First-principles data

corundum-type Mg4Nb2O9 by Boltzmann equation in r2SCAN -> relative coherence contribution to the lattice thermal conductivity at 300 K (BTE, r2SCAN) 8.22 %, ratio of maximum to minimum directional lattice thermal conductivity at 300 K from the Boltzmann transport equation with the r2SCAN functional 1.07, smallest principal value of the lattice thermal conductivity tensor at 300 K calculated with the r²SCAN functional 7.44 W/m-K, mean relative phonon linewidth at 300 K (BTE, r2SCAN) 1.77 %, BTE-calculated mean phonon thermal conductivity κph at 300 K using the r²SCAN functional 7.61 W/m-K
trigonal GaThSbO6 in P312, No. 149 by Boltzmann equation in r2SCAN -> relative coherence contribution to the lattice thermal conductivity at 300 K (BTE, r2SCAN) 2.32 %, ratio of maximum to minimum directional lattice thermal conductivity at 300 K from the Boltzmann transport equation with the r2SCAN functional 1.01, smallest principal value of the lattice thermal conductivity tensor at 300 K from the Boltzmann transport equation with r²SCAN 9.93 W/m-K, mean relative phonon linewidth at 300 K (BTE, r2SCAN) 1.44 %, BTE-calculated mean phonon thermal conductivity κph at 300 K using the r²SCAN functional 9.97 W/m-K, isotropically averaged lattice contribution to the thermal conductivity for a crystallite size of 20 nm at 300 K (DFT, r2SCAN) 3.69 W/m-K
tetragonal MgAl2SiN4 in I-42m, No. 121 by Boltzmann equation in r2SCAN+rVV10 -> relative coherence contribution to the lattice thermal conductivity at 300 K (BTE, r2SCAN) 0.16 %, ratio of maximum to minimum directional lattice thermal conductivity at 300 K from the Boltzmann transport equation with the r2SCAN functional 1.06, smallest principal value of the lattice thermal conductivity tensor at 300 K from the Boltzmann transport equation with r²SCAN 120.78 W/m-K, mean relative phonon linewidth at 300 K (BTE, r2SCAN) 0.22 %, BTE-calculated mean phonon thermal conductivity κph at 300 K using the r²SCAN functional 125.47 W/m-K
tetragonal magnesium mercury cadmium selenide (Mg2HgCdSe4) in I-42m, No. 121 by Boltzmann equation in r2SCAN+rVV10 -> relative coherence contribution to the lattice thermal conductivity at 300 K (BTE, r2SCAN) 6.00 %, ratio of maximum to minimum directional lattice thermal conductivity at 300 K from the Boltzmann transport equation with the r2SCAN functional 1.72, smallest principal value of the lattice thermal conductivity tensor at 300 K from the Boltzmann transport equation with r²SCAN 1.28 W/m-K, mean relative phonon linewidth at 300 K (BTE, r2SCAN) 2.50 %, r²SCAN+rVV10 κl,avg at T = 300 K 1.9 W/m-K